r²SCAN+rVV10 gives ZrInSe2 (space group C2/m) a real part of the dielectric function at 633 nm of 7.1 and an ε″(633 nm) of 11.
r2SCAN meta-GGA predicts that Ti10Ga3As3 (space group P-62m) has a real part of the dielectric function at 633 nm of 2.0 and an ε″(633 nm) of 23.
r2SCAN meta-GGA gives rock-salt PaC a real part of the dielectric function at 633 nm of 3.5 and an ε″(633 nm) of 9.6.
r2SCAN meta-GGA predicts that LaPd4GaAl2 (space group R-3m) has a real part of the dielectric function at 633 nm of -11 and an ε″(633 nm) of 9.6.
r²SCAN+rVV10 gives Ba2CaYTe4 (space group P2/m) a real part of the dielectric function at 633 nm of 4.6 and an ε″(633 nm) of 0.49.
r2SCAN meta-GGA gives ZnNi3La3 (space group Cmcm) a real part of the dielectric function at 633 nm of -1.4 and an ε″(633 nm) of 21.
r2SCAN meta-GGA predicts that Rh7Sc3As4 (space group C2/m) has a real part of the dielectric function at 633 nm of 4.9 and an ε″(633 nm) of 24.
r2SCAN meta-GGA predicts that ZnAg2MgBa (space group Imm2) has a real part of the dielectric function at 633 nm of -11 and an ε″(633 nm) of 9.8.
r2SCAN meta-GGA predicts that Ta2PtGa3 (space group P63/mmc) has a real part of the dielectric function at 633 nm of 6.9 and an ε″(633 nm) of 17.
r2SCAN meta-GGA predicts that Zn5Cu5Mg2 (space group Pmmm) has a real part of the dielectric function at 633 nm of -19 and an ε″(633 nm) of 17.
r2SCAN meta-GGA gives IrCr2C (space group P6_3/mmc) a real part of the dielectric function at 633 nm of -2.4 and an ε″(633 nm) of 37.
r2SCAN meta-GGA gives ZrScS2 (space group R3m) a real part of the dielectric function at 633 nm of -8.2 and an ε″(633 nm) of 15.
r2SCAN meta-GGA predicts that AlGaAu2Ba (space group P4/nmm) has a real part of the dielectric function at 633 nm of -16 and an ε″(633 nm) of 18.
r2SCAN meta-GGA predicts that Al3Au4MgY2 (space group P-4m2) has a real part of the dielectric function at 633 nm of -8.2 and an ε″(633 nm) of 10.
r2SCAN meta-GGA gives ZnCuTi (space group P-6m2) a real part of the dielectric function at 633 nm of -11 and an ε″(633 nm) of 21.
r2SCAN meta-GGA predicts that InPtNiSc (space group F-43m) has a real part of the dielectric function at 633 nm of -3.5 and an ε″(633 nm) of 11.
r2SCAN meta-GGA predicts that Ga2NiCa2 (space group C2/m) has a real part of the dielectric function at 633 nm of -7.8 and an ε″(633 nm) of 18.
r2SCAN meta-GGA gives Al2Ni3Y (space group P6/mmm) a real part of the dielectric function at 633 nm of -4.8 and an ε″(633 nm) of 9.0.
r²SCAN+rVV10 predicts that Y4As3Te (space group P6_3/mmc) has a real part of the dielectric function at 633 nm of 8.7 and an ε″(633 nm) of 6.0.
r2SCAN meta-GGA gives Ca2ZnGa (space group Fm-3m) a real part of the dielectric function at 633 nm of -6.7 and an ε″(633 nm) of 13.
r2SCAN meta-GGA gives Sc3Ni2In4 (space group P-6) a real part of the dielectric function at 633 nm of 2.9 and an ε″(633 nm) of 25.
r2SCAN meta-GGA predicts that GaPtZrSc (space group Amm2) has a real part of the dielectric function at 633 nm of -0.84 and an ε″(633 nm) of 20.
r2SCAN meta-GGA gives In9Ag2La3 (space group Immm) a real part of the dielectric function at 633 nm of -3.2 and an ε″(633 nm) of 24.
r²SCAN+rVV10 predicts that K8PaO6 (space group R-3) has a real part of the dielectric function at 633 nm of 2.8 and an ε″(633 nm) of 0.32.